DFT results

1. amorphous InGaZnO4 quenched at 270 K/ps, O atom (bonded to 2 Ga and 1 Zn; 2.75 Å from the defect) at interstitial H (charge +1; as a hydroxyl; nearest metals Ga at 2.3 Å, Ga at 2.7 Å, Zn at 2.7 Å, In at 2.8 Å and Zn at 3.0 Å): HSE06 on r2SCAN geometries (remark: such values missed their lab check; a learned potential made the glass) ¹⁷O quadrupole coupling constant (C_Q) 3.84 MHz